Calculated properties

Q: What does DFT-r2SCAN give for an O atom (bonded to 2 In, 1 Ga and 1 Zn; 3.71 Å from the defect) at an O vacancy (charge 0; the missing O was bonded to 2 In and 2 Zn; nearest metals In at 1.5 Å, Zn at 2.3 Å, In at 2.3 Å, Zn at 3.3 Å and Ga at 3.4 Å) in amorphous InGaZnO4 of low density (5.24 g/cm³) (remark: not checked against measurements; a learned potential made the glass; with the core hole its sign may differ)?
A: The initial-state O 1s core-level binding energy shift relative to the O average in the defect-free film is 0.21 eV and the O 1s binding energy shift without final-state effects, relative to the same atom in the absence of the defect is -0.30 eV.

Task: estimate the DFT-r2SCAN result for an O atom (bonded to 1 In and 3 Zn; 3.66 Å from the defect) at an O vacancy holding one H (charge +1; as H on metal; the missing O was bonded to 2 In and 2 Zn; nearest metals In at 2.1 Å, In at 2.3 Å, Zn at 2.5 Å, Zn at 3.1 Å and In at 3.7 Å) in amorphous In-Ga-Zn oxide (In:Ga:Zn = 2:1:2) (remark: not checked against measurements; a learned potential made the glass; without the cell's charged background, about 0.2 eV higher per unit of positive charge; with the core hole its sign may differ).
Answer: initial-state O 1s core-level binding energy shift relative to the O average in the defect-free film 0.17 eV and O 1s binding energy shift without final-state effects, relative to the same atom in the absence of the defect 0.35 eV